DFT results

Compound	Space group	Functional	Mixing enthalpy with respect to Amm2 Tl2PdClBr3 and Amm2 K2PdClBr3 [meV per atom]
KTlPdClBr3	Pm	DFT-LDA	2.117